Within r²SCAN, the (013) facet of SrAcRh [Pmmn] is found to have a vacuum work function of 2.3 eV.
Within r²SCAN, the (11-21) facet of ZrSn2 [P6_222] is found to have a vacuum work function of 4.1 eV.
The (121) facet of La3B2N4 [Immm] was studied in r²SCAN+rVV10, where its vacuum work function equals 1.8 eV.
Within r²SCAN, the (121) facet of LuAg4 [I4/m] is found to have a vacuum work function of 4.1 eV.
The (20-1) facet of Zr4Zn2S [C2/m] was studied in r²SCAN, where its vacuum work function equals 4.3 eV.
Within r²SCAN, the (210) facet of Zr3GeSi [Cmmm] is found to have a vacuum work function of 3.7 eV.
The (211) facet of ZrZnAl2 [P4/mmm] was studied in r²SCAN, where its vacuum work function equals 4.1 eV.
Within r²SCAN, the (110) facet of La2Al2Sn [P4/mbm] is found to have a vacuum work function of 3.7 eV.
The (332) surface of PaZrCo [P4/mbm] (no spin) was studied in r²SCAN, where its vacuum work function equals 3.6 eV.
The (001) facet of HfTaRe [P4/nmm] was studied in r²SCAN, where its vacuum work function equals 3.9 eV.
The (100) facet of Y2Zr3Ge4 [P2_1/c] was studied in r²SCAN+rVV10, where its vacuum work function equals 4.5 eV.
The (310) facet of Ti3TlN [Pm-3m] was studied in r²SCAN, where its vacuum work function equals 3.8 eV.
The (100) facet of Zr8N5 [C2/m] was studied in r²SCAN, where its vacuum work function equals 4.6 eV.
The (201) surface of ScPdGa [Pnma] was studied in r²SCAN, where its vacuum work function equals 3.7 eV.
Within r²SCAN+rVV10, the (01-11) facet of AuSn3Se2 [P-3m1] is found to have a vacuum work function of 4.3 eV.
The (20-1) surface of CaRh3 [C2/m] was studied in r²SCAN, where its vacuum work function equals 3.1 eV.